We ran HSE12s+SOC on a neutral Hf-on-Ge antisite (site 1 of 2) in HfSnGe₂O₈ (Imm2) (36 atoms per supercell) and found that its theoretical largest energy gap near the Fermi level is 4.395 eV and its theoretical energy separation between the highest filled and lowest empty states is 4.395 eV.
When TlAgAlF₅ (Imm2) is calculated with r2SCAN+rVV10 (remark: doubtful: the cell and its end members may not have kept one structure), the enthalpy of mixing ΔH_mix from the I4mm end members Tl₂AlF₅ and Ag₂AlF₅ is 24.36 meV per atom.
When the (11-20) surface of MgCd2STe2 (P3m1) (4.4 Å film) is calculated with HSEsol, the IP is 6.38 eV.
We ran HSE06 hybrid DFT on the (010) surface of BaRh2In5 (Immm) (7.8 Å film) and found that its theoretical band gap E_g is 0.00 eV.